HSE06 hybrid DFT run on bixbyite In2O3 (Ia-3), (F_i–F_i) defect complex, charge -1, spin 1/2, about C1 symmetry, nucleus: F with 3 In at 2.19 to 2.26 Å and 3 O at 2.45 to 2.48 Å, part of the defect, 5.3 Å from the atom with the most spin (remark: in a test radical the isotropic part was over 25% off the all-electron value) finished: ¹⁹F hyperfine A-tensor eigenvalue with the smallest absolute value = -1.38 MHz, principal fluorine-19 hyperfine coupling of intermediate magnitude = -1.48 MHz, principal fluorine-19 hyperfine coupling of greatest magnitude = 2.99 MHz, core spin-polarization component of the ¹⁹F isotropic HFCC = -0.76 MHz